Simulation summary

compound & space group & case & functional & remark & result & measured \\
\hline
MgZn2Te3 & Cmc2_1 & temperature: 300 & Boltzmann equation in r²SCAN & - & isotropic average of the lattice thermal conductivity at 300 K at the r2SCAN level 12.3 W/(m K); lattice thermal conductivity along the least conductive direction at 300 K (BTE, r2SCAN) 10.94 W/(m K); κL,max/κL,min at 300 K (r2SCAN, BTE) 1.26; r2SCAN average phonon linewidth-to-frequency ratio at 300 K 1.1 %; fractional contribution of intermode tunnelling to κph at T = 300 K from the phonon Boltzmann equation in r2SCAN 1.00 % & - \\
chalcopyrite CdSnAs2 & I-42d & temperature: 300 & Boltzmann equation in r²SCAN & without scattering by electrons & isotropic average of the lattice thermal conductivity at 300 K at the r2SCAN level 8.6 W/(m K); lattice thermal conductivity along the least conductive direction at 300 K (BTE, r2SCAN) 8.55 W/(m K); κL,max/κL,min at 300 K (r2SCAN, BTE) 1.01 & thermal conductivity = 4 W/(m K) (298 K) \\
ordered Mg0.25Hg0.75S & I-42m & temperature: 300 & Boltzmann equation in r²SCAN & - & isotropic average of the lattice thermal conductivity at 300 K at the r2SCAN level 0.561 W/(m K); lattice thermal conductivity along the least conductive direction at 300 K (BTE, r2SCAN) 0.51 W/(m K); κL,max/κL,min at 300 K (r2SCAN, BTE) 1.14; ⟨Γ/ω⟩ (phonon BTE, r2SCAN, 300 K) 6.95 %; fractional contribution of intermode tunnelling to κph at T = 300 K from the phonon Boltzmann equation in r2SCAN 28.03 % & - \\
B6O & R-3m & temperature: 300 & Boltzmann equation in r²SCAN & - & isotropic average of the lattice thermal conductivity at 300 K at the r2SCAN level 246.93 W/(m K); lattice thermal conductivity along the least conductive direction at 300 K (BTE, r2SCAN) 199.71 W/(m K); κL,max/κL,min at 300 K (r2SCAN, BTE) 1.35; ⟨Γ/ω⟩ (phonon BTE, r2SCAN, 300 K) 0.10 %; fractional contribution of intermode tunnelling to κph at T = 300 K from the phonon Boltzmann equation in r2SCAN 0.00 % & - \\
SrAlGeF & P3m1 & temperature: 300 & Boltzmann equation in r²SCAN & - & isotropic average of the lattice thermal conductivity at 300 K at the r2SCAN level 4.6 W/(m K); lattice thermal conductivity along the least conductive direction at 300 K (BTE, r2SCAN) 4.12 W/(m K); κL,max/κL,min at 300 K (r2SCAN, BTE) 1.17; ⟨Γ/ω⟩ (phonon BTE, r2SCAN, 300 K) 2.49 %; fractional contribution of intermode tunnelling to κph at T = 300 K from the phonon Boltzmann equation in r2SCAN 2.09 % & - \\
AgZn2InTe4 & I-4 & temperature: 300 & Boltzmann equation in r²SCAN & - & isotropic average of the lattice thermal conductivity at 300 K at the r2SCAN level 3.8 W/(m K); lattice thermal conductivity along the least conductive direction at 300 K (BTE, r2SCAN) 3.62 W/(m K); κL,max/κL,min at 300 K (r2SCAN, BTE) 1.07; ⟨Γ/ω⟩ (phonon BTE, r2SCAN, 300 K) 1.63 %; fractional contribution of intermode tunnelling to κph at T = 300 K from the phonon Boltzmann equation in r2SCAN 2.28 % & - \\
SrGeTeO6 & P312 & temperature: 300 & Boltzmann equation in r²SCAN & - & isotropic average of the lattice thermal conductivity at 300 K at the r2SCAN level 10.3 W/(m K); lattice thermal conductivity along the least conductive direction at 300 K (BTE, r2SCAN) 5.82 W/(m K); κL,max/κL,min at 300 K (r2SCAN, BTE) 2.15; ⟨Γ/ω⟩ (phonon BTE, r2SCAN, 300 K) 1.10 %; fractional contribution of intermode tunnelling to κph at T = 300 K from the phonon Boltzmann equation in r2SCAN 2.00 % & - \\
MnIrO4 & Cmmm & temperature: 300 & Boltzmann equation in r²SCAN & without scattering by electrons or spins; metallic, and in good metals electrons carry most of the heat; the lattice part leaves out scattering by electrons, so may be too high & isotropic average of the lattice thermal conductivity at 300 K at the r2SCAN level 38.88 W/(m K); lattice thermal conductivity along the least conductive direction at 300 K (BTE, r2SCAN) 27.94 W/(m K); κL,max/κL,min at 300 K (r2SCAN, BTE) 2.04 & - \\
CuGaSeS & Cc & temperature: 300 & Boltzmann equation in r²SCAN & - & isotropic average of the lattice thermal conductivity at 300 K at the r2SCAN level 7.43 W/(m K); lattice thermal conductivity along the least conductive direction at 300 K (BTE, r2SCAN) 6.49 W/(m K); κL,max/κL,min at 300 K (r2SCAN, BTE) 1.27; ⟨Γ/ω⟩ (phonon BTE, r2SCAN, 300 K) 2.11 %; fractional contribution of intermode tunnelling to κph at T = 300 K from the phonon Boltzmann equation in r2SCAN 1.74 % & - \\
Ho2C2Te & C2/m & temperature: 300 & Boltzmann equation in r²SCAN & without scattering by electrons; metallic, and in good metals electrons carry most of the heat; the lattice part leaves out scattering by electrons, so may be too high & isotropic average of the lattice thermal conductivity at 300 K at the r2SCAN level 6.71 W/(m K); lattice thermal conductivity along the least conductive direction at 300 K (BTE, r2SCAN) 5.99 W/(m K); κL,max/κL,min at 300 K (r2SCAN, BTE) 1.26 & - \\
Cu2CdSiSe4 & I-42m & temperature: 300 & Boltzmann equation in r²SCAN & - & isotropic average of the lattice thermal conductivity at 300 K at the r2SCAN level 3.4 W/(m K); lattice thermal conductivity along the least conductive direction at 300 K (BTE, r2SCAN) 3.03 W/(m K); κL,max/κL,min at 300 K (r2SCAN, BTE) 1.18; ⟨Γ/ω⟩ (phonon BTE, r2SCAN, 300 K) 3.68 %; fractional contribution of intermode tunnelling to κph at T = 300 K from the phonon Boltzmann equation in r2SCAN 3.37 % & - \\
MgTiN2 & P2/c & temperature: 300 & Boltzmann equation in r²SCAN & - & isotropic average of the lattice thermal conductivity at 300 K at the r2SCAN level 6.25 W/(m K); lattice thermal conductivity along the least conductive direction at 300 K (BTE, r2SCAN) 4.15 W/(m K); κL,max/κL,min at 300 K (r2SCAN, BTE) 1.82; ⟨Γ/ω⟩ (phonon BTE, r2SCAN, 300 K) 4.87 %; fractional contribution of intermode tunnelling to κph at T = 300 K from the phonon Boltzmann equation in r2SCAN 11.19 % & - \\
Ga2AlN3 & Cmc2_1 & temperature: 300 & Boltzmann equation in r²SCAN & - & isotropic average of the lattice thermal conductivity at 300 K at the r2SCAN level 119.51 W/(m K); lattice thermal conductivity along the least conductive direction at 300 K (BTE, r2SCAN) 112.59 W/(m K); κL,max/κL,min at 300 K (r2SCAN, BTE) 1.13; r2SCAN average phonon linewidth-to-frequency ratio at 300 K 0.3 %; fractional contribution of intermode tunnelling to κph at T = 300 K from the phonon Boltzmann equation in r2SCAN 0.00 % & - \\
ZnSiAsP & Cc & temperature: 300 & Boltzmann equation in r²SCAN & - & isotropic average of the lattice thermal conductivity at 300 K at the r2SCAN level 22.49 W/(m K); lattice thermal conductivity along the least conductive direction at 300 K (BTE, r2SCAN) 20.77 W/(m K); κL,max/κL,min at 300 K (r2SCAN, BTE) 1.20; ⟨Γ/ω⟩ (phonon BTE, r2SCAN, 300 K) 0.70 %; fractional contribution of intermode tunnelling to κph at T = 300 K from the phonon Boltzmann equation in r2SCAN 0.29 % & - \\
In3AlN4 & Pmn21 & temperature: 300 & Boltzmann equation in r²SCAN & - & isotropic average of the lattice thermal conductivity at 300 K at the r2SCAN level 49.75 W/(m K); lattice thermal conductivity along the least conductive direction at 300 K (BTE, r2SCAN) 44.16 W/(m K); κL,max/κL,min at 300 K (r2SCAN, BTE) 1.25; ⟨Γ/ω⟩ (phonon BTE, r2SCAN, 300 K) 0.41 %; fractional contribution of intermode tunnelling to κph at T = 300 K from the phonon Boltzmann equation in r2SCAN 0.21 % & - \\
Mg2HgS3 & Cmc2_1 & temperature: 300 & Boltzmann equation in r²SCAN & - & isotropic average of the lattice thermal conductivity at 300 K at the r2SCAN level 2.3 W/(m K); lattice thermal conductivity along the least conductive direction at 300 K (BTE, r2SCAN) 1.82 W/(m K); κL,max/κL,min at 300 K (r2SCAN, BTE) 1.70; ⟨Γ/ω⟩ (phonon BTE, r2SCAN, 300 K) 2.40 %; fractional contribution of intermode tunnelling to κph at T = 300 K from the phonon Boltzmann equation in r2SCAN 8.00 % & - \\
Cd2SeS & R3m & temperature: 300 & Boltzmann equation in r²SCAN & - & isotropic average of the lattice thermal conductivity at 300 K at the r2SCAN level 7.66 W/(m K); lattice thermal conductivity along the least conductive direction at 300 K (BTE, r2SCAN) 7.64 W/(m K); κL,max/κL,min at 300 K (r2SCAN, BTE) 1.00; ⟨Γ/ω⟩ (phonon BTE, r2SCAN, 300 K) 2.05 %; fractional contribution of intermode tunnelling to κph at T = 300 K from the phonon Boltzmann equation in r2SCAN 1.01 % & - \\
Mg2Si2AsP3 & C2 & temperature: 300 & Boltzmann equation in r²SCAN & - & isotropic average of the lattice thermal conductivity at 300 K at the r2SCAN level 19.64 W/(m K); lattice thermal conductivity along the least conductive direction at 300 K (BTE, r2SCAN) 18.44 W/(m K); κL,max/κL,min at 300 K (r2SCAN, BTE) 1.17; r2SCAN average phonon linewidth-to-frequency ratio at 300 K 0.6 %; fractional contribution of intermode tunnelling to κph at T = 300 K from the phonon Boltzmann equation in r2SCAN 0.55 % & - \\
Sc3AsTe3 & I4_132 & temperature: 300 & Boltzmann equation in r²SCAN & without scattering by electrons & isotropic average of the lattice thermal conductivity at 300 K at the r2SCAN level 3.74 W/(m K); lattice thermal conductivity along the least conductive direction at 300 K (BTE, r2SCAN) 3.74 W/(m K); κL,max/κL,min at 300 K (r2SCAN, BTE) 1.00 & - \\
Hg2BeTe3 & Cc & temperature: 300 & Boltzmann equation in r²SCAN & - & isotropic average of the lattice thermal conductivity at 300 K at the r2SCAN level 0.753 W/(m K); lattice thermal conductivity along the least conductive direction at 300 K (BTE, r2SCAN) 0.71 W/(m K); κL,max/κL,min at 300 K (r2SCAN, BTE) 1.20; ⟨Γ/ω⟩ (phonon BTE, r2SCAN, 300 K) 4.78 %; fractional contribution of intermode tunnelling to κph at T = 300 K from the phonon Boltzmann equation in r2SCAN 12.32 % & - \\
chalcopyrite copper indium sulfide & I-42d & temperature: 300 & Boltzmann equation in r²SCAN & - & isotropic average of the lattice thermal conductivity at 300 K at the r2SCAN level 9.19 W/(m K); lattice thermal conductivity along the least conductive direction at 300 K (BTE, r2SCAN) 8.97 W/(m K); κL,max/κL,min at 300 K (r2SCAN, BTE) 1.08; ⟨Γ/ω⟩ (phonon BTE, r2SCAN, 300 K) 1.83 %; fractional contribution of intermode tunnelling to κph at T = 300 K from the phonon Boltzmann equation in r2SCAN 1.48 % & thermal conductivity = 3.7 W/(m K) (chalcopyrite) \\
GaAl2N3 & Cmc21 & temperature: 300 & Boltzmann equation in r²SCAN & - & isotropic average of the lattice thermal conductivity at 300 K at the r2SCAN level 109.8 W/(m K); lattice thermal conductivity along the least conductive direction at 300 K (BTE, r2SCAN) 106.16 W/(m K); κL,max/κL,min at 300 K (r2SCAN, BTE) 1.07; ⟨Γ/ω⟩ (phonon BTE, r2SCAN, 300 K) 0.28 %; fractional contribution of intermode tunnelling to κph at T = 300 K from the phonon Boltzmann equation in r2SCAN 0.18 % & - \\
europium thioaluminate (EuAl2S4) & Fddd & temperature: 300 & Boltzmann equation in r²SCAN & without scattering by spins & isotropic average of the lattice thermal conductivity at 300 K at the r2SCAN level 2.88 W/(m K); lattice thermal conductivity along the least conductive direction at 300 K (BTE, r2SCAN) 1.97 W/(m K); κL,max/κL,min at 300 K (r2SCAN, BTE) 1.92 & - \\
Sc2InO & P63/mmc & temperature: 300 & Boltzmann equation in r²SCAN & without scattering by electrons; metallic, and in good metals electrons carry most of the heat; the lattice part leaves out scattering by electrons, so may be too high & isotropic average of the lattice thermal conductivity at 300 K at the r2SCAN level 10.04 W/(m K); lattice thermal conductivity along the least conductive direction at 300 K (BTE, r2SCAN) 7.36 W/(m K); κL,max/κL,min at 300 K (r2SCAN, BTE) 1.55 & - \\
wurtzite cadmium(II) oxide & P6_3mc & temperature: 300 & Boltzmann equation in r²SCAN & - & isotropic average of the lattice thermal conductivity at 300 K at the r2SCAN level 13.83 W/(m K); lattice thermal conductivity along the least conductive direction at 300 K (BTE, r2SCAN) 12.00 W/(m K); κL,max/κL,min at 300 K (r2SCAN, BTE) 1.46; ⟨Γ/ω⟩ (phonon BTE, r2SCAN, 300 K) 1.44 %; fractional contribution of intermode tunnelling to κph at T = 300 K from the phonon Boltzmann equation in r2SCAN 0.59 % & - \\
CaMg2F6 & P-31m & temperature: 300 & Boltzmann equation in r²SCAN & - & isotropic average of the lattice thermal conductivity at 300 K at the r2SCAN level 8.49 W/(m K); lattice thermal conductivity along the least conductive direction at 300 K (BTE, r2SCAN) 6.34 W/(m K); κL,max/κL,min at 300 K (r2SCAN, BTE) 1.51; ⟨Γ/ω⟩ (phonon BTE, r2SCAN, 300 K) 1.58 %; fractional contribution of intermode tunnelling to κph at T = 300 K from the phonon Boltzmann equation in r2SCAN 4.94 % & - \\
calcium gallogermanate (Ca3Ga2Ge4O14) & P321 & temperature: 300 & Boltzmann equation in r²SCAN & - & isotropic average of the lattice thermal conductivity at 300 K at the r2SCAN level 1.23 W/(m K); lattice thermal conductivity along the least conductive direction at 300 K (BTE, r2SCAN) 1.10 W/(m K); κL,max/κL,min at 300 K (r2SCAN, BTE) 1.36; ⟨Γ/ω⟩ (phonon BTE, r2SCAN, 300 K) 6.81 %; fractional contribution of intermode tunnelling to κph at T = 300 K from the phonon Boltzmann equation in r2SCAN 57.15 % & - \\
titanium(IV) carbonate (Ti(CO3)2) & Pa-3 & temperature: 300 & Boltzmann equation in r²SCAN & - & isotropic average of the lattice thermal conductivity at 300 K at the r2SCAN level 1.4 W/(m K); lattice thermal conductivity along the least conductive direction at 300 K (BTE, r2SCAN) 1.40 W/(m K); κL,max/κL,min at 300 K (r2SCAN, BTE) 1.00; ⟨Γ/ω⟩ (phonon BTE, r2SCAN, 300 K) 6.20 %; fractional contribution of intermode tunnelling to κph at T = 300 K from the phonon Boltzmann equation in r2SCAN 44.00 % & - \\
In2Se2S & P6_1 & temperature: 300 & Boltzmann equation in r²SCAN & - & isotropic average of the lattice thermal conductivity at 300 K at the r2SCAN level 1.6 W/(m K); lattice thermal conductivity along the least conductive direction at 300 K (BTE, r2SCAN) 1.56 W/(m K); κL,max/κL,min at 300 K (r2SCAN, BTE) 1.06; ⟨Γ/ω⟩ (phonon BTE, r2SCAN, 300 K) 2.39 %; fractional contribution of intermode tunnelling to κph at T = 300 K from the phonon Boltzmann equation in r2SCAN 8.97 % & - \\
scandium oxyorthosilicate (Sc2SiO5) & P-1 & temperature: 300 & Boltzmann equation in r²SCAN & - & isotropic average of the lattice thermal conductivity at 300 K at the r2SCAN level 6.52 W/(m K); lattice thermal conductivity along the least conductive direction at 300 K (BTE, r2SCAN) 5.65 W/(m K); κL,max/κL,min at 300 K (r2SCAN, BTE) 1.37; ⟨Γ/ω⟩ (phonon BTE, r2SCAN, 300 K) 1.53 %; fractional contribution of intermode tunnelling to κph at T = 300 K from the phonon Boltzmann equation in r2SCAN 9.84 % & Sc2SiO5 (monoclinic C2/c): thermal conductivity = 7.5 W/(m K) (single crystal, 303 K, undoped) \\
Y3GaO6 & R-3 & temperature: 300 & Boltzmann equation in r²SCAN & - & isotropic average of the lattice thermal conductivity at 300 K at the r2SCAN level 8.34 W/(m K); lattice thermal conductivity along the least conductive direction at 300 K (BTE, r2SCAN) 7.48 W/(m K); κL,max/κL,min at 300 K (r2SCAN, BTE) 1.17; r2SCAN average phonon linewidth-to-frequency ratio at 300 K 2.1 %; fractional contribution of intermode tunnelling to κph at T = 300 K from the phonon Boltzmann equation in r2SCAN 7.76 % & - \\
Cu4TiTe4 & P-43m & temperature: 300 & Boltzmann equation in r²SCAN & - & isotropic average of the lattice thermal conductivity at 300 K at the r2SCAN level 5.03 W/(m K); lattice thermal conductivity along the least conductive direction at 300 K (BTE, r2SCAN) 5.03 W/(m K); κL,max/κL,min at 300 K (r2SCAN, BTE) 1.00; ⟨Γ/ω⟩ (phonon BTE, r2SCAN, 300 K) 1.70 %; fractional contribution of intermode tunnelling to κph at T = 300 K from the phonon Boltzmann equation in r2SCAN 1.93 % & - \\